## SrSiTeO6 [P312]
HSE06 with spin-orbit coupling results
calculated Eg: 5.42 eV

## Pt (platinum)
anisotropic Eliashberg theory in r²SCAN results
anisotropic Eliashberg Tc (r2SCAN): 2.1 K
lab value: superconducting temperature = 0.0019 K (only powdered Pt superconducts)

## Ba6Mg23 [Fm-3m], (110)-oriented surface
DFT-r2SCAN results
surface energy per unit area: 0.64 J m⁻²

## B4C [Cm]
DFT-HSE06 results
calculated direct band gap: 4.13 eV
lab value: B4C (rhombohedral, R-3m): band gap = 2.1 eV (298 K, listed as direct)

## Zn3GaO4 [I-42m]
DFT-r2SCAN results
crystal density: 5.62 g/cm³
formation energy ΔEcp relative to the most competing phases: 131 meV per atom
atomisation energy per atom: 3.86 eV/atom
Fermi-level density of states: 0.10 per eV per atom

## Sn3Te2Se [P-3m1]
r²SCAN+rVV10 results
mean atomic volume: 29.9 Å³/atom

## La4SnBi2 [I-42d], (100) surface
r²SCAN+rVV10 results
surface energy per unit area: 0.92 J m⁻²

## BeHCl [C2/m]
r²SCAN+rVV10 results
mean atomic volume: 15.5 Å³/atom

## NdCu4Hg [F-43m]
DFT-r2SCAN results
incompressibility: 111 GPa

## beta-Ga2O3 [C2/m]
phonons at Γ and the response to a field (r²SCAN) results
static dielectric constant εs (AMSET input): 10.9
effective polar optical phonon energy: 71 meV

## Cu2CdIn2Se5 [Cm]
Boltzmann equation in r²SCAN results
remark: without scattering by electrons
κL,max/κL,min at 300 K (r2SCAN, BTE): 1.12
lowest principal lattice thermal conductivity at 300 K from the phonon Boltzmann equation with r2SCAN force constants: 4.61 W/m·K
isotropic average of the lattice thermal conductivity at 300 K at the r2SCAN level: 4.85 W/m·K

## ZnBeO2 [I-42d], temperature: 300, grain: 20, mass of: Zn, mass: 9.0
Boltzmann equation in r²SCAN, with Zn's mass set to 9 results
relative coherence contribution to the lattice thermal conductivity at 300 K (BTE, r2SCAN, one element's mass changed): 0.66 %
Γ_4ph/Γ_total of heat-carrying phonons at 300 K (r2SCAN, BTE, mass of one element changed): 4.0 %
mean free path above which phonons carry half of the heat at 300 K (Boltzmann transport equation, r²SCAN, altered mass for one element): 87.2 nm
lattice thermal conductivity along the a axis at 300 K from the Boltzmann transport equation in r2SCAN with the atomic mass of one element changed: 80.26 W/m·K
b-axis lattice thermal conductivity at 300 K (BTE, r2SCAN) with the atomic mass of one element changed: 80.26 W/m·K
c-axis lattice thermal conductivity at 300 K from the Boltzmann transport equation in r2SCAN with the atomic mass of one element altered: 71.11 W/m·K

## BaSrPtZn [R3m]
DFT-r2SCAN results
magnetic moment per atom: 0.00 μ_B/atom

## Zn2Sn3O8 [C2/m]
AMSET (on r²SCAN's bands) results
μn (photodiode): 199.6 cm²/Vs
mobility μp of holes in the photodiode material: 4.9 cm²/Vs

## V2InC [P63/mmc]
DFT-r2SCAN results
defect-free London length λL: 62 nm
ξ_clean (r²SCAN, incl. spin-orbit coupling correction, if any): 3221 nm
λ⟨ω²⟩ (r2SCAN, with any SOC correction): 519 meV²
r2SCAN logarithmically averaged phonon energy ħω_log, with the spin-orbit coupling correction if any: 29.9 meV

## Cu2TcBr6 [P21/c]
DFT-r2SCAN results
formation energy per atom: -0.50 eV/atom

## In2TeSe [P-6m2]
DFT-r2SCAN results
ion-clamped dielectric constant (r²SCAN): 7.71

## La6IrO12 [R-3]
DFT-r2SCAN results
Λ50 at 300 K (phonon BTE, r2SCAN): 37.8 nm
r2SCAN BTE 4ph share of heat-carrying phonon scattering at T = 300 K: 4.8 %

## ScPdGa [Pnma]
Meep, on r²SCAN results
wire-grid PER at 193 nm: 13.4 dB
transmission of the wire grid at 193 nm: 26 %

## Cs2NaBiCl6 [Fm-3m]
strained cells' levels (r²SCAN, without spin-orbit coupling) results
electron deformation potential: 1.2 eV

## Pr2RuIrSi2 [P-4m2]
DFT-r2SCAN results
remark: 4f moments left out
magnetic moment per atom: 0.00 μ_B/atom

## TbPdCu4 [P-6m2]
DFT-r2SCAN results
crystal density: 9.48 g/cm³
formation energy ΔEcp relative to the most competing phases: 32 meV per atom
Fermi-level density of states: 0.50 per eV per atom

## Mg3TeO6 (magnesium orthotellurate) [R-3]
DFT-r2SCAN results
κ_lat along the a axis at 300 K from the phonon Boltzmann equation in r2SCAN: 8.39 W/m·K
lattice thermal conductivity along the b axis at 300 K (BTE, r2SCAN): 8.39 W/m·K
c-axis lattice thermal conductivity at 300 K from the Boltzmann transport equation with r2SCAN: 8.41 W/m·K
Λ50 at 300 K (phonon BTE, r2SCAN): 44.5 nm
isotope-pure κph at T = 300 K, averaged over directions (BTE, r2SCAN): 8.50 W/m·K
r2SCAN BTE 4ph share of heat-carrying phonon scattering at T = 300 K: 4.9 %

## tetragonal double perovskite Sr2GaSbO6, (211)-oriented surface
DFT-r2SCAN results
remark: may be polar
surface energy per unit area: 1.43 J m⁻²